DFT results

- Ti2NbCN2 (I4/mmm): PBEsol K_0 304 GPa
- B1 LiCl: PBEsol unit-cell parameter a 5.061 Å, density ρ 2.172 g/cm3, mean nearest-neighbor separation 2.530 Å, d_min(Cl–first shell) 2.530 Å, largest Cl–ligand distance in the first coordination shell 2.530 Å; vs measured: a = 5.14 Å (cubic, 298 K, asymmetric X-ray film method), density = 2.07 g/cm³ (rock-salt)
- NaPb3 (Pm-3m): PBE+D3(BJ) (remark: doubtful) Fermi velocity averaged over the Fermi surface 6.073 10⁵ m/s
- KO3Br (R3m): PBE formation energy per atom -0.56 eV/atom; vs measured: formation enthalpy = -360.2 kJ/mol (298 K)